Simulation summary

| compound | system | functional | remark | mean bond length of Hf [Å] | shortest bond of Hf [Å] | effective coordination number of Hf | largest displacement of Hf from its ideal site [Å] | largest displacement of O from its ideal site [Å] |
|---|---|---|---|---|---|---|---|---|
| perovskite SrHfO3 with 1 La for Sr and 1 Na for Sr in 8 formula units | lowest arrangement found, stress-free, space group Pm | r²SCAN+rVV10 | not checked against measurements | 2.077 | 2.047 | 6 | 0.05 | 0.50 |